1. tetragonal strontium palladium gallium arsenide (SrPd2GaAs) (P4/nmm): r2SCAN absorption of a small sphere in water (400 to 700 nm) 34 μm²/μm³, absorption of a small sphere in water (700 to 1350 nm) 6.0 μm²/μm³
2. tetragonal Sr-Zn-In-Sn compound Sr2Zn4In3Sn (P-4m2): r2SCAN absorption of a small sphere in water (400 to 700 nm) 14 μm²/μm³, absorption of a small sphere in water (700 to 1350 nm) 6.8 μm²/μm³
3. rhombohedral La-Sc-Mg-Pd compound LaSc2MgPd4 (R-3m): r2SCAN absorption of a small sphere in water (400 to 700 nm) 26 μm²/μm³, absorption of a small sphere in water (700 to 1350 nm) 4.2 μm²/μm³
4. V4MoAl (P4/mmm): r2SCAN absorption of a small sphere in water (400 to 700 nm) 11 μm²/μm³, absorption of a small sphere in water (700 to 1350 nm) 3.2 μm²/μm³